First-principles data

At the GGA-PBE level, GeCP2H5I3 (space group Amm2) shows a theoretical lowest direct bandgap of 1.413 eV. According to PET-MAD-S 1.6+D3(BJ) (machine-learned potential), pyrochlore lanthanum stannate has an average volume per atom of 13.9 Å³/atom. At the GGA-PBE level, an ultrathin sheet of GeBiSbTe4 (remark: doubtful) shows a valence band maximum below the vacuum level of 5.11 eV. According to PBE+D3(BJ), trigonal VPt3Se8 (vanadium platinum selenide) (space group P-3m1, trigonal) (+1% uniaxial strain along [1-100]) has an avg. transverse strain ε_T of -0.361 %. At the r²SCAN level, an ultrathin sheet of ScSbSeTe2 (remark: doubtful) shows a CBM depth below vacuum of 4.68 eV. In the lab, Y2O3 (Ia-3) shows an electronic permittivity of 3.7 (from n squared). According to GGA-PBE, A-type yttria has a frequency of the lowest Γ-point optical mode (negative values denote imaginary frequencies) of 133.2 cm-1 and an average high-frequency dielectric constant of 4.426. At the r²SCAN level, tetragonal Cu3Ag3Sn2 intermetallic (space group P4mm, tetragonal) (-4.5% biaxial strain in the (001) plane) shows a lattice strain perpendicular to the (001) planes of 8.534 %. At the PBE0 level, orthorhombic ordered W0.25Mo0.75Se0.5Te1.5 (space group Imm2, orthorhombic) (+0.75% shear strain between [001] and [100]) (remark: doubtful: the k-points may have missed a band edge, or a crossing of bands) shows a theoretical lowest direct bandgap of 1.697 eV. At the r2SCAN+D3(BJ) level, In4Ga4SSe7 (space group P3m1) (+1.5% biaxial strain in the (0001) plane) shows an effective mass of electrons of 0.15 m₀. At the r²SCAN level, WC-type MoN (space group P-6m2) (+0.8% biaxial strain in the (0001) plane) shows a N(E) within ~0.2 eV of E_F of 0.538 states/eV per atom, a ⟨v_F⟩ of 6.353 10⁵ m/s, a strain-induced change in total energy of 2.600 meV per atom and an average in-plane normal stress (+ tensile, − compressive) of 5.174 GPa. At the GGA-PBEsol level, an ultrathin sheet of SnZrSe3Te (+1.5% biaxial strain in its plane) (remark: without LO-TO splitting) shows a highest phonon wavenumber at q = 0 (without LO–TO splitting) of 242 cm-1. According to PBE+U, tetragonal NaCoTi2O6 (sodium cobalt titanium oxide) (space group P4mm, tetragonal) has a maximum atom-resolved spin moment of 1.840 Bohr magnetons.